Computed values

Q: What does r²SCAN+rVV10 give for the reaction Mo(cht)(CO)3 → C10H7MoO3* + H* (by C-H scission; Mo(cht)(CO)3 = tricarbonyl(cycloheptatriene)molybdenum) at a full inhibitor layer of trimethoxy(propyl)silane (bound by Si(nPr)(OMe)3 → SiC5H13O2* + CH2O* + ½ H2; 2.0 per nm²) on clean (110) facet of W (simulation cell cross-section 1.48 nm²) (remark: an unconfirmed saddle; the inhibitors move aside, over an unknown barrier)?
A: The q_Bader of the reacting W atom at the transition state is 0.27 e, the q_Bader of the reacting C atom at the transition state is -0.16 e and the q_Bader of the reacting H atom at the transition state is -0.20 e.